First-principles data

At the HSE level, the Fe_{i}–Zn_{Si} center in Si (charge 0, spin 2, about Cs symmetry, nucleus: Si with 3 Si at 2.35 to 2.39 Å, 1 Zn at 2.47 Å and 1 Fe at 2.56 Å, 2.56 Å from the atom with the most spin, mean of 2 alike) (remark: the isotropic part lacks core polarization) shows a ²⁹Si Fermi contact term of -15.7 MHz and an axial component b of the ²⁹Si hyperfine tensor (A∥ = a + 2b) of -3.88 MHz.
According to DD-PBE0 on HSE06 geometries, O on C's site next to O on C's site in 4H-SiC (P63mc) (4H polytype, charge +1, spin 1/2, on the hexagonal site of C and the hexagonal site of C, about C1 symmetry, nucleus: Si with 1 O at 1.68 Å, 2 C at 1.87 to 1.88 Å and 1 Si at 2.36 Å, 3.06 Å from the atom with the most spin) (remark: this charge is never the stable one; the isotropic part lacks core polarization) has a ²⁹Si Fermi contact term of -51.0 MHz and an axial component b of the ²⁹Si hyperfine tensor (A∥ = a + 2b) of -9.40 MHz.